DFT results

[BEEF-vdW] AgO in No. 131: electronic density of states near the Fermi level (within about 0.2 eV) = 0.469 states/eV per atom, mean carrier speed at the Fermi energy = 3.386 10⁵ m/s, direction-averaged Drude plasma frequency = 3.155 eV, Drude plasma frequency for light polarized in the basal plane = 2.763 eV, c-axis Drude plasma frequency = 3.820 eV, directionally averaged resistivity–mean free path product = 18.60 10⁻¹⁶ Ω m²